Computed values

| compound | case | theory | remark | result |
|---|---|---|---|---|
| anatase TiO2 with 1 Al for Ti and 1 interstitial H in 8 formula units | lowest arrangement found, stress-free, space group P1, the ideal anatase cell's axes a ≤ b, single domain at 0 K and fixed strain | DFT (LDA) | the same calculation in r2SCAN+rVV10 missed its lab check | average static dielectric constant 36.5; static relative permittivity along the a axis 41.6; static relative permittivity along the b axis 44.6; static permittivity εc 23.2 |
| an adlayer of BH on Ru(0001) | 1.02 nm² cell | rev-vdW-DF2 | - | Φ(θ = 1.0 nm⁻²) 5.36 eV; mean atoms-in-molecules (Bader) net charge per adsorbate at 1.0 per square nanometre -0.02 e; Φ(θ = 5.9 nm⁻²) 5.47 eV; mean atoms-in-molecules (Bader) net charge per adsorbate at 5.9 per square nanometre -0.09 e; Φ(θ = 11.8 nm⁻²) 5.48 eV; mean atoms-in-molecules (Bader) net charge per adsorbate at 11.8 per square nanometre -0.07 e |
| gas-phase reaction Hf(CH3)2Cp2 + Si(OH)2(OSiH3)2 → Hf(OSi(OH)(OSiH3)2)(CH3)2Cp + CpH | second reactant: a molecular model of a geminal silanol; surface modeled: silica | r²SCAN-D4//ωB97X-D3(BJ) | not checked against measurements | ΔH of reaction at 298 K -18.8 kJ/mol |
| (101) surface of α-cristobalite SiO2 with a single-silanol density of 4.9 nm⁻² | C atom (in a molecule with no bond to the surface; bonded to 3 H and C) of intact adsorbed BuPO3H2, coverage 0.61 per nm² | r²SCAN on r²SCAN+rVV10 geometries | - | Q_Bader of C (ground state) -0.04 e; final-state partial charge on C from Bader analysis, including the charge of the core hole -1.12 e; Bader electron gain ΔN of the adsorbate in response to core ionization (overestimates the transferred charge) 0.03 |
| reaction of H3O⁺(aq) with the SiCN model cluster Si(OH)3-NHSi(CH3)3 that hydrolyzes the Si–N bond | 3 further explicit waters, etchant at 1 mol/L, associative path | LC-ωPBE-D3(BJ)/SMD//B3LYP-D4 | this method missed its lab check | G_rel of the reactant complex (RC) at 25 °C, with the infinitely separated reactants set to zero 0.6 kJ/mol; free energy of the adduct intermediate relative to the isolated reactants at 25 °C 15.2 kJ/mol; free energy of the second transition state (Si–N bond breaking and 2 hydrogen transfers) with respect to the isolated reactants at 25 °C 41.5 kJ/mol; Gibbs free energy of the product complex relative to the separated reactants at 25 °C -56.0 kJ/mol |
| gas-phase reaction Ge(NEt2)2 → GeH(NEt2) + EtN=CHMe | - | PBE0-D3(BJ) | not checked against measurements | enthalpy change of the reaction at 298 K 119.5 kJ/mol; ΔS(298 K, 1 bar) for the reaction 198 J/(mol K) |
| non-crystalline InGaZnO4 carrying 6.9 OH per nm² of surface | surface O atom (bonded to H, and to Zr of the adsorbate; accepting an H bond from O, donating an H bond to O; 1.5 Å below the adsorbate-free surface's top heavy atom) beside the adsorbed product of the step O-Zr(NEtMe)3* + H2O → O-Zr(NEtMe)2(OH)* + HNEtMe (earlier: Zr(NEtMe)4 binds at O-H and loses NEtMe as HNEtMe), coverage 0.86 per nm² | r²SCAN ΔSCF on r²SCAN+rVV10 geometries | its lab check passed, but had no case like this; one small patch, and a learned potential made the glass; the surface is metastable, as it has a lower form; the product may have lower forms | EB(O 1s) (adsorbate-free surface E_vac = 0, calibrated to one experimental line) 535.54 eV; O 1s chemical shift referenced to the substrate's own O 1s line 0.99 eV; ΔBE_initial(O 1s) vs. substrate peak 0.13 eV; final-state component of the O 1s CLS (referenced to the substrate line) 0.86 eV |
| clean W(110) surface | reaction HfCl4 → HfCl3* + Cl* at a full inhibitor layer of acetic acid (bound by AcOH → C2H3O2* + ½ H2; 7.4 per nm²), 1.48 nm² cell | rev-vdW-DF2//r²SCAN+rVV10 | not checked against measurements; the inhibitors move aside, over an unknown barrier | reaction energy with the products still adsorbed, referenced to the separated reactants 0.54 eV |